compound	space group	system	functional	remark	result
1H-MoS2 monolayer (free-standing) with two nearest-possible S vacancies on opposite faces, plus one B atom	-	where it lands	HSE06-D3(BJ) on r2SCAN+rVV10 geometries	-	total m_spin 1 Bohr magnetons; calculated HOMO–LUMO gap at the Γ point in a periodic sheet of 79 atoms 0.85 eV
CH2CH2OH adsorbate on Ir(111) precovered with ethylcyclopentadienyl at an areal density of 1.9 nm⁻²	-	1.61 nm² cell	RPBE//rev-vdW-DF2	the same calculation in rev-vdW-DF2 missed its lab check on clean surfaces	formation energy relative to CH4(g), H2O(g) and H2(g) 2.66 eV
tetragonal (P42/nmc) HfO2 with Y on 12.5% of the cation sites and W on 6.25% of the cation sites	-	stress-free, one quasi-random Hf26Y4W2O64 cell	r2SCAN+rVV10	the tetragonal cell is distorted, and is tetragonal only on average	average Bader charge per Y atom 2.26 e; average Bader charge per Hf atom 2.74 e; average Bader charge per W atom 3.13 e; average Bader charge per O atom -1.35 e
wurtzite AlN	P63mc	Y on Al's site next to Zr on Al's site, in its lowest form at each charge	DFT-r2SCAN	not checked against measurements	algebraically smallest eigenvalue of P_ij, the elastic dipole tensor, in the +1 charge state with E_F at the valence-band edge (positive if the crystal expands) 26.0 eV; middle principal elastic dipole moment at charge +1, Fermi level at VBM (sign convention: positive expands the crystal) 28.6 eV; largest elastic dipole eigenvalue at charge +1, Fermi energy at the valence-band maximum (positive if the lattice expands) 28.8 eV
hydroxylated α-cristobalite SiO2(101) (single silanols, 4.9 OH/nm²)	-	band of the Mo-N stretch of NH bonded to Mo and N (one mode per cell) at the reacting site after the step O-MoCl4* + N2H4 → O-MoCl3(NHNH2)* + HCl (earlier: MoCl5 binds at O-H and loses Cl as HCl), 1.6 nm² cell	rev-vdW-DF2	such values missed their lab check in r2SCAN+rVV10; the product may have lower forms	harmonic frequency 563 1/cm
zinc-blende GaP	F-43m	As on Ga's site, charge -1, spin 1/2, about C3v symmetry, nucleus: As with 3 P at 2.40 to 2.42 Å, part of the defect and with the most spin	DD-PBE0 on HSE06 geometries	a mean over unlike nuclei or directions	quadrupole coupling constant e²qQ/h of ⁷⁵As -197 MHz; net unpaired spin inside the atomic Voronoi polyhedron 0.295 electrons
4H-SiC	-	Si(C)–V(C) center, on the hexagonal site of C and the quasi-cubic site of C, net spin 1 μB at charge +1 and 0 μB at charge 0, in a metastable form at charge +1	DFT-HSE06	from an extrapolated curve; such barriers missed their lab check, and real ones can be far lower	classical hole capture barrier at charge 0 from the configuration coordinate diagram 0.42 eV
gas-phase silyl group transfer between IrCl3 and SiH2Cl2 producing Ir(SiHCl2)Cl2 and HCl	-	-	r2SCAN-D4//ωB97X-D3(BJ)	not checked against measurements; strong spin-orbit coupling is left out	enthalpy of the transition state at 298 K relative to the separated reactants for step 2 of 2 on the triplet pathway -71.5 kJ mol⁻¹
BaTiO3 (perovskite, 8 f.u. cell, 1 Ta in place of Ti, 1 N in place of O)	-	lowest arrangement found, stress-free, space group Cm, pseudocubic axes a ≤ b ≤ c, single domain at 0 K and fixed strain	r2SCAN+rVV10 with PBEsol's Born charges and ε∞	this method missed its lab check; seems to include a switch that may be irreversible; the cell is polar, so this may be a frozen ferroelectric's response	relative permittivity ε_r in the b direction from the D–E chord between ±1 MV/cm 173; b-axis induced polarization at E = 1 MV/cm (stiffer bias polarity) 4.24 μC/cm²; energy storage density at 1 MV/cm along b, in the stiffer direction 2.02 J/cm³; change in polarization on applying 1 MV/cm along the softer of the ±b directions 26.20 μC/cm²; ESD at 1 MV/cm along b (softer bias polarity) 7.36 J/cm³
gaseous CHF2CF2CH2F	-	name: 1,1,2,2,3-pentafluoropropane	binary-encounter-Bethe (BEB) theory on G0W0 levels//ωB97X-D3(BJ)	not checked against measurements	total electron impact ionisation cross-section at 200 eV 10.5 Å²; total electron impact ionisation cross-section at 500 eV 6.88 Å²; total electron impact ionisation cross-section at 1000 eV 4.37 Å²
ferroelectric orthorhombic HfO2	-	Sr(Hf)–H(i) center, charge 0, spin 1/2, about C1 symmetry, nucleus: Hf with 7 O at 2.01 to 2.32 Å, 2.09 Å from the atom with the most spin	PBEsol on HSE06 geometries	this charge is never the stable one; the electron may be partly the host's own	net unpaired spin inside the atomic Voronoi polyhedron -0.007 electrons
2H-MoS2	-	N(S)–V(S) center, 2H polytype, at the measured lattice, charge -1, C3v symmetry	DFT-HSE06	-	mean N–Mo distance (defect N to 3 Mo neighbours) 1.936 angstrom
an N vacancy near the interface of SiO2 on Si3N4 (model 2)	-	6.3 Å into the amorphous Si3N4 from interface 2, at a site bonded to 3 Si	HISS	one site in one model; its rebonding leaves an atom further out short of a bond; the same calculation in HSE06 missed its lab check	effective correlation energy U for defect charge q = +2 0.35 eV
Pd2Si	P-62m, no. 189	Au diffusing interstitially	optB86b-vdW on r2SCAN geometries	not checked against measurements; the whole cell distorts, so it may depend on the cell's size	activation energy for migration within the (001) plane 3.43 eV; upper bound on the migration barrier for three-dimensional diffusion 3.43 eV; solution energy at the highest saddle point, relative to bulk Au 4.22 eV
amorphous In2O3	-	O atom (bonded to 5 In; 2.48 Å from the defect) at an O vacancy holding two H (charge +2; as one H on metal and a hydroxyl; the missing O was bonded to 3 In; nearest metals In at 2.2 Å, In at 2.3 Å, In at 2.4 Å, In at 3.2 Å and In at 3.2 Å)	HSE06 on r2SCAN geometries	such values missed their lab check; a learned potential made the glass	¹⁷O quadrupole coupling constant (C_Q) -2.86 MHz
amorphous In-Ga-Zn-O (In:Ga:Zn = 1:1:2)	-	O atom (bonded to 1 Ga and 2 Zn; to 2 Ga and 1 Zn without the defect; 3.38 Å from the defect) at interstitial H (charge -1; as H on metal; nearest metals Ga at 1.6 Å, In at 2.2 Å, Zn at 2.6 Å, Zn at 2.7 Å and Ga at 3.6 Å)	DFT-r2SCAN	not checked against measurements; a learned potential made the glass; usually not the lowest form at this charge; includes a lasting rearrangement of the glass; without the cell's charged background, about 0.2 eV higher per unit of positive charge; with the core hole its sign may differ	ΔE_B(O 1s, initial state) with respect to the pristine-film O average -0.28 eV; initial-state O 1s core-level binding energy shift relative to the same atom in the defect-free structure -0.54 eV
a-GeSe2	-	reaction Se-Se + H2 → Se-H + H-Se of one molecule with one Se-Se bond, at one 2.31 Å bond picked for a low transition state and for a low product, with the attacked Se bonded to 1 Se and 1 Ge, and the leaving Se to 1 Se and 1 Ge at an angle of 100° to the bond	r2SCAN+rVV10	this method missed its lab check on reaction energies; a learned potential made the glass	reaction Gibbs energy at 25 °C and 1 bar partial pressure of each gas 0.09 eV; reaction Gibbs energy at 400 °C and 1 bar partial pressure of each gas 0.51 eV; reaction Gibbs energy at 900 °C and 1 bar partial pressure of each gas 1.07 eV
the reaction Al(CH3)2* + CuI* → Al(CH3)2I* + Cu* on Al/Cu-terminated θ-CuAl2(101)	-	-	harmonic transition-state theory on rev-vdW-DF2	this method missed its lab check on barriers	log10 of the forward rate coefficient in s⁻¹ per surface site at 200 °C, for unit coverages of the reactants 8.3; log10 of the forward rate coefficient in s⁻¹ per surface site at 300 °C, for unit coverages of the reactants 8.7; log10 of the forward rate coefficient in s⁻¹ per surface site at 400 °C, for unit coverages of the reactants 9.0
isolated Cr adatom on Pd(111) at an A step (square microfacet)	-	-	transition-state theory on RPBE with PBEsol's prefactor	the same calculation in r2SCAN+rVV10 missed its lab check on barriers; the slab's magnetism may be an artefact; the prefactor is assumed, and may be tenfold off	Γ_ex per path for step descent at 25 °C 4.2e+09 s⁻¹; Γ_ex per path for step descent at 100 °C 1.5e+10 s⁻¹; Γ_ex per path for step descent at 250 °C 6.3e+10 s⁻¹
otherwise H-covered Ge(110)	-	reaction GeH3* + H* → GeH2* + H2(g) (elimination from an adsorbed fragment; the group's H leaves with the other site's H) at two bonded surface atoms (Ge-GeH3 and Ge-H), 1.36 nm² cell	rev-vdW-DF2//r2SCAN+rVV10	not checked against measurements; other bonds change too	E_rxn to fully separated products 1.05 eV; ΔE_r to the adsorbed product state, prior to desorption 1.00 eV; ΔE_des of the gaseous product 0.05 eV
third transition state in the aqueous cleavage of the Si-H bond of Si(SiH3)2(OH)-H (a cluster model of silicon) by water (helped by H3PO4)	-	3 further explicit waters, etchant at 1 mol/L, associative path; at this point: Si-H breaks and H transfer	B3LYP-D4/C-PCM	-	d(Si–H) for the bond to the leaving group 1.802 angstrom; imag. freq. (abs. value) 665 1/cm
Te-substituted AlSb (F-43m, 3.12% Te occupancy on the Sb site, 5.4×10²⁰ cm⁻³)	-	periodic array of neutral dopants, at the undoped r2SCAN+rVV10 lattice	DFT-r2SCAN	the same calculation in HSE06 missed its lab check	spin-orbit-induced relative change in m*_opt of the undoped host at equivalent rigid-band electron doping 1 %
TaN	Fm-3m, no. 225	isolated 0.66 nm thick (100) slab, 3 atomic layers, 300 K, current along [001]	RPBE on rescaled r2SCAN geometries	not checked against measurements	conductance per unit width in the ballistic limit (Fermi energy shifted by -0.2 eV) 11.3 G₀/nm; conductance per unit width in the ballistic limit (Fermi energy shifted by -0.1 eV) 13.1 G₀/nm; conductance per unit width in the ballistic limit (Fermi energy shifted by +0.1 eV) 13.9 G₀/nm; conductance per unit width in the ballistic limit (Fermi energy shifted by +0.2 eV) 13.0 G₀/nm
cleavage of the Ti–O bond by aqueous HF2⁻ in the Ti(OH)3-OTi(OH)3 cluster model of TiO2	-	4 further explicit waters, etchant at 1 mol/L, a path on which the metal first binds the new group	ωB97M-V/C-PCM//B3LYP-D4	this method missed its lab check; the change with temperature is unreliable; the metal has fewer neighbors than in many solids, so may react far more easily than its film; the metal may hold too few waters; ωB97M-V's barriers on metals are below measured ones; forms with a further bridge, which can be much lower, were left out	log10 of the Eyring rate constant per bond (s⁻¹) at 80 °C and 1 M etchant 6.6
gaseous GaMe(CF3)	-	name: methyl(trifluoromethyl)gallium	binary-encounter-Bethe (BEB) theory on Hartree-Fock orbitals with an ωB97M-V threshold	this method missed its lab check	maximum total electron ionization cross section σ_max 9.89 Å²
adsorbate-free InSb(110)	-	reaction PH2C(CH3)3(g) → PHC(CH3)3* + H* (dissociative adsorption; PHC(CH3)3 goes to the In atom and H to the Sb atom) at two bonded surface atoms (bare In and bare Sb), 1.80 nm² cell	r2SCAN+rVV10	-	R(P-In) in the transition-state geometry, new bond 2.57 angstrom; R(H-Sb) in the transition-state geometry, new bond 1.87 angstrom; d(P–H) at the TS (bond cleaved) 1.95 angstrom; lower bound on the imaginary mode frequency at the first-order saddle point 618 1/cm
hydroxylated (001) surface of anatase TiO2 with 4.7 terminal OH groups per nm²	-	F atom (bonded to Ti of the surface; one of 2 alike) of reacted F2 (split into 2 × F (on Ti)), coverage 0.78 per nm²	r2SCAN ΔSCF on r2SCAN+rVV10 geometries	not checked against measurements; the real surface's full reconstruction is left out; other products may be lower	F 1s binding energy shift relative to F bonded to F in gas-phase F2 -7.10 eV; F 1s initial-state shift vs F bound to F in gaseous F2 -3.53 eV; final-state contribution ΔE_final to the F 1s BE shift from F bonded to a neighboring F in gaseous F2 -3.57 eV
interstitial oxygen in amorphous indium gallium zinc oxide (In:Ga:Zn = 4:1:1)	-	at a site where it rests at charge 0 as a peroxide ion, with O bonded to In at 2.32 Å, In at 2.35 Å, Zn at 2.49 Å, and O bonded to In at 2.24 Å, In at 2.27 Å, In at 2.62 Å	DFT-r2SCAN	a learned potential made the glass; not checked against measurements, and a related check on crystals missed; one site in one model; includes a lasting rearrangement of the glass	(0/2−) CTL above the VBM 0.82 eV
amorphous In-Ga-Zn-O (In:Ga:Zn = 3:2:1)	-	O atom (bonded to 1 In, 1 Ga and 1 Zn; 3.45 Å from the defect) at interstitial H (charge -1; as a hydroxyl; nearest metals Ga at 2.6 Å, In at 2.7 Å, In at 2.8 Å, In at 3.0 Å and In at 3.4 Å)	LAK on r2SCAN geometries	such values missed their lab check; a learned potential made the glass; it may ionize in a larger cell; metals trap two of the electrons, and in HSE06 such forms are almost never as stable as charge +1	¹⁷O quadrupole coupling constant (C_Q) -5.34 MHz
amorphous In-Ga-Zn-O (In:Ga:Zn = 2:3:1)	-	Zn atom (bonded to 5 O; to 4 O without the defect; 2.42 Å from the defect) at interstitial H (charge -1; as a hydroxyl; nearest metals Zn at 2.3 Å, Zn at 2.4 Å, Ga at 2.5 Å, Ga at 2.6 Å and Zn at 2.7 Å)	HSE06 on r2SCAN geometries	such values missed their lab check; a learned potential made the glass; metals trap two of the electrons, and in HSE06 such forms are almost never as stable as charge +1	electric quadrupole interaction constant C_Q(⁶⁷Zn) -11.5 MHz
an adlayer of NH2 on Al/Cu-terminated η2-CuAl(001) (axes b < c < a)	-	1.23 nm² cell	RPBE//rev-vdW-DF2	not checked against measurements	average formation energy per adsorbed species at 0.8 per square nanometre, relative to NH3 and H2 in the gas phase -0.86 eV
hexagonal La2O3	-	Hf(La)–Hf(La) center, charge -1, spin 1/2, about C1 symmetry, nucleus: Hf with 6 O at 2.10 to 2.17 Å, part of the defect, 3.79 Å from the atom with the most spin	PBEsol on HSE06 geometries	this charge is never the stable one; the cell is far too small for this state; the isotropic part lacks core polarization	¹⁷⁷Hf Fermi contact hyperfine interaction 16.6 MHz; dipolar ¹⁷⁷Hf hyperfine coupling constant T (A∥ = a_iso + 2T) 0.22 MHz